hydroxylated m-ZrO₂(1̄11) with 4.5 bridging OH/nm², reaction O-H* + HfCpCl3 → O-Hf(C5H5)Cl2* + HCl (HfCpCl3 = trichloro(cyclopentadienyl)hafnium), 1.33 nm² cell, gas at 10 Pa by transition-state theory on ωB97M-V//r²SCAN+rVV10 (remark: r2SCAN+rVV10 missed its lab check on sticking probabilities; a higher saddle may lie on the way; an unconfirmed saddle; an upper limit; includes a rearrangement of the surface; with estimated vibrations) → log10 of the site-normalized net reaction rate in s⁻¹ at 150 °C, with competing channels neglected -7.4, log10 of the site-normalized net reaction rate in s⁻¹ at 250 °C, with competing channels neglected -3.7, log10 of the site-normalized net reaction rate in s⁻¹ at 350 °C, with competing channels neglected -1.1, log10 of the site-normalized net reaction rate in s⁻¹ at 450 °C, with competing channels neglected 0.8